With r2SCAN+D3(BJ), we obtain for the As_N defect (next to 4 Ta) in orthorhombic ZrTa2N4 [Cmcm, orthorhombic] (4.17% As substitution) (remark: doubtful: the cells may differ in a second way, such as a distortion that only some of them made, so their differences needn't come from the stated change) a density of states within about 0.4 eV of the Fermi energy of 0.220 states/eV per atom.

Calculations on rhombohedral MnSe (manganese monoselenide) [R-3m, rhombohedral] with DFT-r2SCAN (remark: not the ground state; doubtful: the average over energy may be far from the value at the Fermi level itself, and can even change the other way) yield a density of states within about 0.4 eV of the Fermi energy of 0.430 states/eV per atom.

With DFT (LDA), we obtain for monoclinic Ga5Al7 [C2/m, monoclinic] a density of states within about 0.4 eV of the Fermi energy of 0.420 states/eV per atom.

With DFT-PBEsol, we obtain for the Au_Pt defect (next to 5 Al and 7 Pt) in orthorhombic Pt5Al3 [Pbam, orthorhombic] (sublattice concentration 1/20) a density of states within about 0.4 eV of the Fermi energy of 0.312 states/eV per atom.

Calculations on tetragonal Hf2ZrIr9 [P4/mmm, tetragonal] with SCAN yield a density of states within about 0.4 eV of the Fermi energy of 0.690 states/eV per atom.

With PBEsol+D3(BJ), we obtain for cubic Sr4Sb3 [I-43d, cubic] a density of states within about 0.4 eV of the Fermi energy of 0.773 states/eV per atom.

Calculations on the Zr_Nb defect in cubic Ba4CaNb3O12 [Im-3m, cubic] (sublattice concentration 1/6) with DFT-r2SCAN yield a density of states within about 0.4 eV of the Fermi energy of 0.181 states/eV per atom.

With DFT-r2SCAN, we obtain for tetragonal ZrNbNi2Ge4 [P4mm, tetragonal] a density of states within about 0.4 eV of the Fermi energy of 0.445 states/eV per atom, a spin polarization near the Fermi level of -14.29 % and a maximum site-projected spin moment of 0.506 μB.